Simulation summary

gallium nitride, beryllium dopant on a gallium site paired with a beryllium dopant on a gallium site, Q = -1, S = 1/2, point group ~Cs by DD-PBE0 on HSE06 geometries -> summed spin population Σρ(Be) 0.01 electrons, summed spin population Σρ(Ga) 0.00 electrons, summed spin population Σρ(N) 0.99 electrons
beta-gallium oxide in C2/m, #12, beryllium dopant on a gallium site paired with an indium dopant on a gallium site, defect charge 0, S = 1/2, Ga positions (4 × O, d_avg = 1.84 Å) and (6 × O, d_avg = 2.00 Å), ~C1 point symmetry by DD-PBE0 on HSE06 geometries -> summed spin population Σρ(Be) -0.01 electrons, summed spin population Σρ(Ga) -0.01 electrons, summed spin population Σρ(In) 0.00 electrons, summed spin population Σρ(O) 1.02 electrons
4H-SiC in P63mc, Be on Si's site next to Sc on Si's site, 4H polytype, charge 0, spin 1/2, on the quasi-cubic site of Si and the quasi-cubic site of Si, about C1 symmetry by DD-PBE0 on HSE06 geometries -> summed spin population Σρ(Be) 0.11 electrons, summed spin population Σρ(C) 0.70 electrons, summed spin population Σρ(Sc) 0.03 electrons, summed spin population Σρ(Si) 0.15 electrons